We ran hybrid DFT (HSE06) on Ag<sub>2</sub>PbTiS<sub>2</sub>Se<sub>2</sub> (space group C2, #5) (remark: doubtful: it relaxed to a cell whose proportions differ from the given one's by over 8%) and found that its mean atomic volume is 26.5 Å3/atom. We ran DFT-PBEsol on Ir<sub>2</sub>FeNi (space group I-4m2, #119) and found that its mean atomic volume is 12.4 Å3/atom.